DFT results

We ran rev-vdW-DF2 on CH3Cl in No. 14 and found that its computed band gap is 5.3 eV.
We ran DFT-PBEsol on Cd3Al2S5Se in R3 (on the lattice of Zn3Al2S5Se) and found that its computed band gap is 1.9 eV.